DFT results

monoclinic HfO₂, complex formed by F on the O site and In on the Hf site (FO–InHf), in its lowest form at each charge
functional: HSE06
remark: its two charges lie on unlike sites or axes; not checked against measurements
transition level above the valence band top at a hydrostatic volume change of -1.5% (0/-2): 5.309 eV
transition level above the valence band top at a hydrostatic volume change of +1.5% (0/-2): 5.220 eV
transition level above the valence band top at -2% biaxial strain in the (001) plane (0/-2): 5.268 eV
transition level above the valence band top at +2% biaxial strain in the (001) plane (0/-2): 5.241 eV
transition level above the valence band top at -1% strain under uniaxial stress along [100] (0/-2): 5.265 eV
transition level above the valence band top at +1% strain under uniaxial stress along [100] (0/-2): 5.243 eV

alpha-Al₂O₃, complex formed by Zn on the Al site and a H interstitial defect (Zn_Al–Hᵢ), in its lowest form at each charge
functional: HSE06
remark: the supercell may bias an open shell's anisotropy; not checked against measurements
transition level above the valence band top at a hydrostatic volume change of -1.5% (+2/+1): 0.319 eV
transition level above the valence band top at a hydrostatic volume change of +1.5% (+2/+1): 0.427 eV
transition level above the valence band top at -2% biaxial strain in the (001) plane (+2/+1): 0.187 eV
transition level above the valence band top at +2% biaxial strain in the (001) plane (+2/+1): 0.327 eV
transition level above the valence band top at -1% strain under uniaxial stress along [100] in the most favourable orientation (+2/+1): 0.328 eV
transition level above the valence band top at +1% strain under uniaxial stress along [100] in the most favourable orientation (+2/+1): 0.342 eV

cubic GaAs, complex formed by a Ga-on-As antisite defect and Zn on the Ga site (GaAs–ZnGa), in its lowest form at each charge
functional: HSE06
remark: the spin is unsure
transition level above the valence band top at a hydrostatic volume change of -1.5% (+1/0): 0.083 eV
transition level above the valence band top at a hydrostatic volume change of +1.5% (+1/0): 0.110 eV
transition level above the valence band top at -1% strain under uniaxial stress along [110] in the most favourable orientation (+1/0): 0.015 eV
transition level above the valence band top at +1% strain under uniaxial stress along [110] in the most favourable orientation (+1/0): 0.034 eV

bixbyite In₂O₃ [Ia3̄], complex formed by Ga on the In site and Mo on the In site (GaIn–MoIn), in its lowest form at each charge
functional: HSE06
remark: the supercell may bias an open shell's anisotropy; its two charges lie on unlike sites or axes; not checked against measurements
transition level above the valence band top at a hydrostatic volume change of -1.5% (+2/+1): 2.420 eV
transition level above the valence band top at a hydrostatic volume change of +1.5% (+2/+1): 2.478 eV
transition level above the valence band top at -2% biaxial strain in the (001) plane in the most favourable orientation (+2/+1): 2.408 eV
transition level above the valence band top at -1% strain under uniaxial stress along [110] in the most favourable orientation (+2/+1): 2.441 eV
transition level above the valence band top at +1% strain under uniaxial stress along [110] in the most favourable orientation (+2/+1): 2.460 eV

wurtzite ZnO [P6₃mc], complex formed by Cu on the Zn site and N on the O site (CuZn–NO), in its lowest form at each charge
functional: HSE06
remark: not checked against measurements
transition level above the valence band top at a hydrostatic volume change of -1.5% (+2/0): 0.704 eV
transition level above the valence band top at a hydrostatic volume change of +1.5% (+2/0): 0.952 eV
transition level above the valence band top at -2% biaxial strain in the (001) plane (+2/0): 0.555 eV
transition level above the valence band top at +2% biaxial strain in the (001) plane (+2/0): 1.128 eV
transition level above the valence band top at -1% strain under uniaxial stress along [100] in the most favourable orientation (+2/0): 0.765 eV
transition level above the valence band top at +1% strain under uniaxial stress along [100] in the most favourable orientation (+2/0): 0.845 eV

Si-I, complex formed by substitutional Au and substitutional S (AuSi–SSi), in its lowest form at each charge
functional: HSE06
transition level above the valence band top at a hydrostatic volume change of -1.5% (0/-1): 0.978 eV
transition level above the valence band top at a hydrostatic volume change of +1.5% (0/-1): 0.994 eV
transition level above the valence band top at -1% strain under uniaxial stress along [110] in the most favourable orientation (0/-1): 0.966 eV
transition level above the valence band top at +1% strain under uniaxial stress along [110] in the most favourable orientation (0/-1): 0.986 eV

zinc blende ZnSe, complex formed by In on the Zn site and a vacancy on the Se sublattice (InZn–VSe), in its lowest form at each charge
functional: HSE06
remark: the pair may not be bound; not checked against measurements
transition level above the valence band top at a hydrostatic volume change of -1.5% (+3/+1): 0.322 eV
transition level above the valence band top at a hydrostatic volume change of +1.5% (+3/+1): 0.519 eV
transition level above the valence band top at +2% biaxial strain in the (001) plane in the most favourable orientation (+3/+1): 0.436 eV
transition level above the valence band top at +1% strain under uniaxial stress along [110] in the most favourable orientation (+3/+1): 0.423 eV

beta-Ga₂O₃, complex formed by S on the O site and a vacancy on the O sublattice (SO–VO), in its lowest form at each charge
functional: HSE06
remark: the pair may not be bound; its two charges lie on unlike sites or axes; not checked against measurements
transition level above the valence band top at a hydrostatic volume change of -1.5% (+4/+2): 1.117 eV
transition level above the valence band top at a hydrostatic volume change of +1.5% (+4/+2): 1.133 eV
transition level above the valence band top at -2% biaxial strain in the (001) plane (+4/+2): 1.173 eV
transition level above the valence band top at +2% biaxial strain in the (001) plane (+4/+2): 0.951 eV
transition level above the valence band top at -1% strain under uniaxial stress along [100] (+4/+2): 1.144 eV
transition level above the valence band top at +1% strain under uniaxial stress along [100] (+4/+2): 1.100 eV

wurtzite AlN, complex formed by S on the N site and Zr on the Al site (SN–ZrAl), in its lowest form at each charge
functional: HSE06
remark: not checked against measurements
transition level above the valence band top at a hydrostatic volume change of -1.5% (+1/0): 4.368 eV
transition level above the valence band top at a hydrostatic volume change of +1.5% (+1/0): 4.339 eV
transition level above the valence band top at -2% biaxial strain in the (001) plane (+1/0): 4.451 eV
transition level above the valence band top at +2% biaxial strain in the (001) plane (+1/0): 4.228 eV
transition level above the valence band top at -1% strain under uniaxial stress along [100] in the most favourable orientation (+1/0): 4.396 eV
transition level above the valence band top at +1% strain under uniaxial stress along [100] in the most favourable orientation (+1/0): 4.350 eV

4H-SiC [P6₃mc], complex formed by Sc on the Si site and vanadium on the Si site, in its lowest form at each charge
functional: HSE06
remark: its two charges lie on unlike sites or axes; not checked against measurements
transition level above the valence band top at a hydrostatic volume change of -1.5% (+1/0): 0.064 eV
transition level above the valence band top at a hydrostatic volume change of +1.5% (+1/0): 0.043 eV
transition level above the valence band top at -2% biaxial strain in the (001) plane (+1/0): 0.049 eV
transition level above the valence band top at -1% strain under uniaxial stress along [100] in the most favourable orientation (+1/0): 0.002 eV
transition level above the valence band top at +1% strain under uniaxial stress along [100] in the most favourable orientation (+1/0): 0.017 eV

HfZrO₄ [Pc], complex formed by La on the Zr site and N on the O site (LaZr–NO), an ordered alloy, in its lowest form at each charge
functional: HSE06
remark: the supercell may bias an open shell's anisotropy; its two charges lie on unlike sites or axes; a charge isn't stable at this strain; not checked against measurements
transition level above the valence band top at a hydrostatic volume change of -1.5% (+2/+1): 1.841 eV
transition level above the valence band top at -1% strain under uniaxial stress along [100] (+2/+1): 1.902 eV

m-ZrO₂, complex formed by Ca on the Zr site and N on the O site (CaZr–NO), in its lowest form at each charge
functional: HSE06
remark: the supercell may bias an open shell's anisotropy; not checked against measurements
transition level above the valence band top at a hydrostatic volume change of -1.5% (+2/+1): 1.854 eV
transition level above the valence band top at a hydrostatic volume change of +1.5% (+2/+1): 1.952 eV
transition level above the valence band top at -2% biaxial strain in the (001) plane (+2/+1): 2.038 eV
transition level above the valence band top at +2% biaxial strain in the (001) plane (+2/+1): 1.855 eV
transition level above the valence band top at -1% strain under uniaxial stress along [100] (+2/+1): 1.868 eV
transition level above the valence band top at +1% strain under uniaxial stress along [100] (+2/+1): 1.939 eV

cubic BAs [F4̄3m], complex formed by Si on the B site and Si on the B site (SiB–SiB), in its lowest form at each charge
functional: HSE06
remark: the pair may not be bound; not checked against measurements
transition level above the valence band top at a hydrostatic volume change of -1.5% (+1/0): 1.442 eV
transition level above the valence band top at a hydrostatic volume change of +1.5% (+1/0): 1.472 eV
transition level above the valence band top at -2% biaxial strain in the (001) plane in the most favourable orientation (+1/0): 1.234 eV
transition level above the valence band top at +2% biaxial strain in the (001) plane in the most favourable orientation (+1/0): 1.315 eV
transition level above the valence band top at -1% strain under uniaxial stress along [110] in the most favourable orientation (+1/0): 1.333 eV
transition level above the valence band top at +1% strain under uniaxial stress along [110] in the most favourable orientation (+1/0): 1.415 eV

rhombohedral LaAlO₃, complex formed by Hf on the Al site and a vacancy on the La sublattice (HfAl–VLa), in its lowest form at each charge
functional: HSE06
remark: rough, as the host's stress is far from linear; the supercell may bias an open shell's anisotropy; not checked against measurements
transition level above the valence band top at a hydrostatic volume change of -1.5% (-1/-2): 0.699 eV
transition level above the valence band top at a hydrostatic volume change of +1.5% (-1/-2): 0.716 eV
transition level above the valence band top at +2% biaxial strain in the (001) plane (-1/-2): 0.639 eV
transition level above the valence band top at -1% strain under uniaxial stress along [100] in the most favourable orientation (-1/-2): 0.636 eV

zinc blende GaP [F4̄3m], Nb on the Ga site (NbGa), in its lowest form at each charge
functional: HSE06
remark: not checked against measurements
transition level above the valence band top at a hydrostatic volume change of -1.5% (+1/0): 0.514 eV
transition level above the valence band top at a hydrostatic volume change of +1.5% (+1/0): 0.527 eV
transition level above the valence band top at -2% biaxial strain in the (001) plane in the most favourable orientation (+1/0): 0.488 eV
transition level above the valence band top at +2% biaxial strain in the (001) plane in the most favourable orientation (+1/0): 0.429 eV
transition level above the valence band top at -1% strain under uniaxial stress along [110] in the most favourable orientation (+1/0): 0.472 eV
transition level above the valence band top at +1% strain under uniaxial stress along [110] in the most favourable orientation (+1/0): 0.497 eV

CaF2 [Fm-3m], La on Ca's site next to a vacancy of F, in its lowest form at each charge
functional: HSE06
remark: the supercell may bias an open shell's anisotropy; not checked against measurements
transition level above the valence band top at a hydrostatic volume change of -1.5% (+1/0): 7.711 eV
transition level above the valence band top at a hydrostatic volume change of +1.5% (+1/0): 7.655 eV
transition level above the valence band top at -2% biaxial strain in the (001) plane in the most favourable orientation (+1/0): 7.676 eV
transition level above the valence band top at +2% biaxial strain in the (001) plane in the most favourable orientation (+1/0): 7.516 eV
transition level above the valence band top at -1% strain under uniaxial stress along [110] in the most favourable orientation (+1/0): 7.685 eV
transition level above the valence band top at +1% strain under uniaxial stress along [110] in the most favourable orientation (+1/0): 7.663 eV

rutile GeO₂ [P4₂/mnm], complex formed by As on the Ge site and As on the Ge site (AsGe–AsGe), in its lowest form at each charge
functional: HSE06
remark: the pair may not be bound; its two charges lie on unlike sites or axes; not checked against measurements
transition level above the valence band top at a hydrostatic volume change of -1.5% (+2/0): 3.293 eV
transition level above the valence band top at a hydrostatic volume change of +1.5% (+2/0): 3.074 eV
transition level above the valence band top at -2% biaxial strain in the (001) plane (+2/0): 3.320 eV
transition level above the valence band top at +2% biaxial strain in the (001) plane (+2/0): 3.126 eV
transition level above the valence band top at -1% strain under uniaxial stress along [100] (+2/0): 3.200 eV
transition level above the valence band top at +1% strain under uniaxial stress along [100] (+2/0): 3.172 eV

Si₂N₂O [Cmc2₁], complex formed by C on the N site and C on the N site (CN–CN), in its lowest form at each charge
functional: HSE06
remark: the supercell may bias an open shell's anisotropy; not checked against measurements
transition level above the valence band top at a hydrostatic volume change of -1.5% (0/-1): 2.497 eV
transition level above the valence band top at a hydrostatic volume change of +1.5% (0/-1): 2.437 eV
transition level above the valence band top at -2% biaxial strain in the (001) plane (0/-1): 2.590 eV
transition level above the valence band top at +2% biaxial strain in the (001) plane (0/-1): 2.415 eV
transition level above the valence band top at -1% strain under uniaxial stress along [100] (0/-1): 2.503 eV
transition level above the valence band top at +1% strain under uniaxial stress along [100] (0/-1): 2.422 eV

α-GaN, complex formed by Ca on the Ga site and Fe on the Ga site (CaGa–FeGa), in its lowest form at each charge
functional: HSE06
remark: not checked against measurements
transition level above the valence band top at a hydrostatic volume change of -1.5% (0/-1): 0.808 eV
transition level above the valence band top at a hydrostatic volume change of +1.5% (0/-1): 0.750 eV
transition level above the valence band top at -2% biaxial strain in the (001) plane (0/-1): 0.787 eV
transition level above the valence band top at +2% biaxial strain in the (001) plane (0/-1): 0.674 eV
transition level above the valence band top at -1% strain under uniaxial stress along [100] in the most favourable orientation (0/-1): 0.739 eV
transition level above the valence band top at +1% strain under uniaxial stress along [100] in the most favourable orientation (0/-1): 0.747 eV